Simulation summary

- gaseous NbCl5(SMe2), name: pentachloro(dimethyl sulfide)niobium: binary-encounter-Bethe (BEB) theory on G0W0 levels//ωB97X-D3(BJ) (remark: not checked against measurements) total electron-impact ionization cross section at 12 eV 0.932 Å², total electron-impact ionization cross section at 15 eV 5.08 Å², total electron-impact ionization cross section at 20 eV 13.0 Å², total electron-impact ionization cross section at 30 eV 23.4 Å², total electron-impact ionization cross section at 50 eV 31.2 Å², total electron-impact ionization cross section at 70 eV 32.3 Å²
- fully dehydroxylated α-quartz SiO₂(0001) face with surface siloxane bridges, Hf atom (in C9H24HfN3; bonded to 3 N, and to O of the surface) of the adsorbed product of the step Hf(NEtMe)4 → Hf(NEtMe)3* + NEtMe*, adsorption density 0.70 nm⁻²: PBEsol ΔSCF on r2SCAN+rVV10 geometries (remark: not checked against measurements; the product may have lower forms; less sure for a transition metal in a compound) core-level Hf 4f7/2 binding-energy shift (relative to Hf bonded to 4 N in gaseous Hf(NEtMe)4) 0.51 eV
- polar orthorhombic hafnia (Pca2₁, #29), nearest-neighbor Ti_Hf–Hᵢ pair, charge -3, C1 symmetry, local vibrational mode: the 2nd highest of 3: PBEsol at r2SCAN's lattice harmonic wavenumber 1357 cm-1
- atomic N adsorbed on fluorinated α-Al2O3(1-102), with 8.2 terminal F and 8.2 bridging F per nm², 0.82/nm² coverage: HSE06-D3//r2SCAN+rVV10 (remark: not checked against measurements; the surface is metastable, as it has a lower form) adsorption energy (negative if bound) -0.06 eV, adsorption energy (against half a free N2 molecule) 4.84 eV
- gaseous TiCl3(NC4H8), name: trichloro(pyrrolidino)titanium: G0W0@ωB97X-D3(BJ)//ωB97X-D3(BJ) (remark: not checked against measurements) binding energy of occupied level 13 (counted from the highest, with levels of like energy grouped) 15.5 eV, binding energy of occupied level 14 (counted from the highest, with levels of like energy grouped) 17.0 eV, binding energy of occupied level 15 (counted from the highest, with levels of like energy grouped) 17.3 eV, binding energy of occupied level 16 (counted from the highest, with levels of like energy grouped) 19.7 eV, binding energy of occupied level 17 (counted from the highest, with levels of like energy grouped) 20.1 eV, binding energy of occupied level 18 (counted from the highest, with levels of like energy grouped) 24.1 eV
- CHC* on C-precovered Rh(111), 4.0 C nm⁻², 1.01 nm² surface supercell: rev-vdW-DF2 shortest bond from adsorbate C to surface Rh 1.89 Å, C-C bond length within the adsorbate 1.34 Å, C-H bond length within the adsorbate 1.09 Å
- bare β-Ga2O3(010), reaction Ga* + 3 HCl(g) + en(g) → Ga vacancy holding 3 H + GaCl3(en)(g) (en = ethylenediamine) at a top Ga atom (originally bonded to 3 O), 1.37 nm² cell: rev-vdW-DF2//r2SCAN+rVV10 (remark: not checked against measurements; the surface is metastable, as it has a lower form) overall reaction energy per atom removed -5.21 eV
- gas-phase protolysis MoO2(acac)2 + H2O2 → MoO2(acac)(OOH) + Hacac, Hacac: acetylacetone (enol), acac: acetylacetonate: ωB97X-D3(BJ) Mo-O distance (reacting bond in the first reactant) 2.00 Å, Mo-O Mayer bond order (reacting bond in the first reactant) 0.95, Hirshfeld charge on the Mo in the first reactant 0.93 e, H-O distance (reacting bond in the second reactant) 0.97 Å, H-O Mayer bond order (reacting bond in the second reactant) 0.98
- tetragonal germania, nearest-neighbor Sb_Ge–Va_O pair, charge +1, atom: Sb with 5 O at 2.00 to 2.11 Å, part of the defect: r2SCAN ΔSCF (remark: such values missed their lab check, which had only other elements) core-level Sb 3d binding-energy shift (relative to Sb on Ge's site at charge +1) -1.15 eV, initial-state part of the Sb 3d shift (relative to Sb on Ge's site at charge +1) -0.90 eV, final-state (screening) part of the Sb 3d shift (relative to Sb on Ge's site at charge +1) -0.25 eV
- GaAl3P4 (P-43m), In on Ga's site, an ordered alloy: DD-RSH-CAM only stable charge 0.00 e
- C(111):H diamond, reaction SiH3(g) + H* → SiH4(g) (abstraction by a radical) at a surface C atom, surface cell area 0.88 nm²: rev-vdW-DF2//r2SCAN+rVV10 (remark: r2SCAN+rVV10 missed its lab check on barriers) activation barrier (from the adsorbed state) 0.53 eV, transition-state energy (relative to the separated reactants) 0.35 eV, reverse barrier (from the adsorbed products) 0.07 eV, overall barrier (largest rise from any state to a later one, desorption included) 0.63 eV
- monolayer H-terminated Ge(111) (one H per top Ge atom) after adsorbing 3.2 HCl molecules per nm², reaction HCl(g) → HCl(surface, split or whole), surface unit cell of 1.25 nm²: rev-vdW-DF2//r2SCAN+rVV10 (remark: r2SCAN+rVV10 missed its lab check on metals; a rebuilt layer, which a real surface needn't reach) mean reaction energy (from zero up to this coverage) -0.25 eV, mean reaction energy (from 2.4 per nm² up to this coverage) -0.31 eV
- amorphous multicomponent oxide with In, Ga and Zn cations in a mole ratio of 2:3:1, O atom (bonded to 2 In, 1 Ga and 1 Zn; 3.91 Å from the defect) at an O vacancy (charge +2; the missing O was bonded to 1 In and 2 Ga; nearest metals Ga at 1.9 Å, In at 2.0 Å, Ga at 2.2 Å, In at 2.9 Å and Ga at 3.6 Å): DFT (r2SCAN) (remark: such values missed their lab check; a learned potential made the glass; includes a lasting rearrangement of the glass) quadrupole coupling C_Q of ¹⁷O 3.10 MHz, field-gradient asymmetry η 0.22
- cubic Al₃InP₄ (P-43m, #215), B_P defect, chemically ordered alloy: hybrid DFT (HSE06) distance from the B atom to its nearest neighbour, Al (charge -2) 2.08 Å, displacement of the B atom from the lattice site (charge -2) 0.03 Å
- amorphous In-Zn-O with In:Zn = 1:3, Zn atom (bonded to 4 O and 1 H; to 4 O without the defect; 2.02 Å from the defect) at interstitial H (charge -1; as H on metal; nearest metals Zn at 1.6 Å, Zn at 1.7 Å, Zn at 2.0 Å, Zn at 2.6 Å and Zn at 3.4 Å): DFT (r2SCAN) (remark: not checked against measurements; a learned potential made the glass; usually not the lowest form at this charge; without the cell's charged background, about 0.2 eV higher per unit of positive charge; with the core hole its sign may differ) initial-state Zn 1s binding-energy shift (relative to its element's mean in the defect-free film) -0.14 eV, initial-state Zn 1s binding-energy shift (relative to the same atom without the defect) -0.03 eV
- gaseous GeBr2I, name: dibromoiodogermyl radical: G0W0@ωB97X-D3(BJ)//ωB97X-D3(BJ) (remark: not checked against measurements) binding energy of occupied level 1 (counted from the highest, with levels of like energy grouped) 9.0 eV, binding energy of occupied level 2 (counted from the highest, with levels of like energy grouped) 10.2 eV, binding energy of occupied level 3 (counted from the highest, with levels of like energy grouped) 10.4 eV, binding energy of occupied level 4 (counted from the highest, with levels of like energy grouped) 10.9 eV, binding energy of occupied level 5 (counted from the highest, with levels of like energy grouped) 11.1 eV, binding energy of occupied level 6 (counted from the highest, with levels of like energy grouped) 11.3 eV
- amorphous Ga-Zn-O with Ga:Zn = 5:1, Ga atom (bonded to 5 O; 2.56 Å from the defect) at interstitial H (charge -1; as a hydroxyl; nearest metals Ga at 2.3 Å, Ga at 2.5 Å, Ga at 2.6 Å, Zn at 2.7 Å and Ga at 2.9 Å): DFT (r2SCAN) (remark: such values missed their lab check; a learned potential made the glass; metals trap two of the electrons) quadrupole coupling C_Q of ⁷¹Ga -13.3 MHz, field-gradient asymmetry η 0.53
- c-boron arsenide, Na_B defect, charge state -2, off-site Na (interstitial–vacancy-like), free-carrier scattering neglected, defect concentration 1×10²⁰ cm⁻³, 300 K, RTA: PBEsol (partly with r2SCAN force constants) + T-matrix and Boltzmann transport (remark: the same calculation in r2SCAN missed its lab check on dopants that give free carriers; from a small supercell, whose images affect the defect strongly; rough, as a distortion around the defect is nearly unstable) phonon frequency (below which 50% of the heat is carried) 1.4 THz, phonon mean free path (below which 50% of the heat is carried) 1200 nm
- Ga dangling bond (backed by two As and one O) with Ge in place of the Ga near the interface of Al2O3 on Ga-terminated GaAs(001), GaAs side, 0.7 Å from interface 1, i.e. the upper (001) face of GaAs with cation termination meeting Al₂O₃: hybrid DFT (HSE06) (remark: one site in one model; this method missed its lab check) transition level above valence band of GaAs (+1/0) 0.04 eV
- amorphous multicomponent oxide with In, Ga and Zn cations in a mole ratio of 1:2:1, O atom (bonded to 2 Ga and 1 Zn; 3.30 Å from the defect) at an O vacancy (charge +2; the missing O was bonded to 1 In, 1 Ga and 1 Zn; nearest metals Zn at 2.4 Å, Ga at 2.8 Å, In at 2.9 Å, Ga at 3.1 Å and Ga at 3.2 Å): DFT (r2SCAN) (remark: not checked against measurements; a learned potential made the glass; without the cell's charged background, about 0.2 eV higher per unit of positive charge; with the core hole its sign may differ) initial-state O 1s binding-energy shift (relative to its element's mean in the defect-free film) 0.61 eV, initial-state O 1s binding-energy shift (relative to the same atom without the defect) 0.47 eV
- clean Cu(111), band of the symmetric N-C stretch of CH3 bonded to N (one mode per cell) at the reacting site after the step SiMe3(NMe2) → SiMe3* + NMe2*, 0.9 nm² supercell: DFT (PBEsol) (remark: the product may have lower forms) mean length of the stretching bonds 1.459 Å
- Si segregated to the Σ3 (111)[1-10] symmetric tilt GB in body-centred cubic W, interstitial impurity, 2.87 impurity atoms per nm²: DFT (r2SCAN) shortest Si-W distance 2.33 Å, Bader charge of the Si solute -0.25 e, expansion normal to the boundary, relative to the clean one 0.29 Å
- (0001) face of beta-Si₃N₄ carrying 6.0 NH₂ sites and 6.0 NH sites per nm², band of the Si-N stretch of NH2 bonded to Si (one mode per cell) at the reacting site after the step N-Hf(NH2)(NMe2)2* + NH3 → N-Hf(NH2)2(NMe2)* + HNMe2 (earlier: Hf(NMe2)4 binds at N-H and loses NMe2 as HNMe2, then NH3 replaces the grafted group's NMe2 with NH2, releasing HNMe2), 1.5 nm² supercell: DFT (PBEsol) (remark: such values missed their lab check in r2SCAN+rVV10; another conformer than in r2SCAN+rVV10; the product may have lower forms) harmonic wavenumber 858 cm-1
- amorphous multicomponent oxide with In, Ga and Zn cations in a mole ratio of 2:1:2, In atom (neighbours O at 2.04, 2.15, 2.30, 2.34 and 2.39 Å; H at 1.85 Å; nearest metal Zn at 3.03 Å; 1.85 Å from the defect) at an O vacancy holding two H (charge 0; as two H on metals; the missing O was bonded to 2 In and 1 Zn; nearest metals Zn at 2.0 Å, In at 2.1 Å, Zn at 2.9 Å, In at 3.1 Å and Zn at 3.4 Å): HSE06 ΔSCF on r2SCAN geometries (remark: not checked against measurements; a learned potential made the glass; includes a lasting rearrangement of the glass) core-level In 3d binding-energy shift (relative to its element's mean in the defect-free film) -0.02 eV